TASK run on an O vacancy near the interface of amorphous HfO2 on amorphous In3GaZn2O8, 4.4 Å into the amorphous HfO2 from interface 1, at a site bonded to 3 Hf (remark: one site in one model; one charge is only metastable; the glass itself may hold the carrier; the same calculation in HSE06 missed its lab check) finished: (+1/0) charge transition level above the a-In₃GaZn₂O₈ VBM = 2.49 eV
HISS run on oxygen vacancy near the a-Al₂O₃/a-In₃GaZn₂O₈ interface, 2.0 Å into the amorphous Al2O3 from interface 1, at a site bonded to 2 Al + 1 In (remark: one site in one model; a metastable level in HSE06; includes a wider rearrangement of the stack; not converged with the cell's size; the same calculation in HSE06 missed its lab check) finished: (+1/0) charge transition level above the a-In₃GaZn₂O₈ VBM = 2.77 eV